First-principles data

With RPBE, we obtain for LiAgBi2O6 (space group R32) (lattice fixed to that of LiAgTa2O6) a theoretical energy band gap of 0.00 eV.

Calculations on Ti2CSi (space group Pmmn) (P = 3 GPa) with r2SCAN+SOC yield a theoretical energy band gap of 0.00 eV.

Calculations on ZrSi3O8 (space group P-4m2) (P = 12 GPa) with RPBE yield a theoretical energy band gap of 3.59 eV.

With rev-vdW-DF2, we obtain for SrPt3O6 (space group Cmmm) (lattice fixed to that of CaPt3O6) a theoretical energy band gap of 0.00 eV.

In experiments on unstrained WS2 (2H, P63/mmc), the band gap is 1.3 eV (bulk). Calculations on tungsten disulfide (WS2) (space group P6_3/mmc) (+4.5% uniaxial deformation along [1-100], cell otherwise fixed) with HSE06 hybrid DFT yield a theoretical energy band gap of 1.24 eV.

With DFT (PBE), we obtain for TaWS3Se (space group P3m1) (-0.5% biaxial strain in the (0001) plane) a theoretical energy band gap of 0.00 eV.

With DFT (PBE), we obtain for Ga3P2As (space group Imm2) (+2.4% uniaxial deformation along [001], cell otherwise fixed) a theoretical energy band gap of 0.81 eV.

Calculations on Ni4GeSi3 (space group Pm) with DFT (PBE) yield a theoretical energy band gap of 0.00 eV.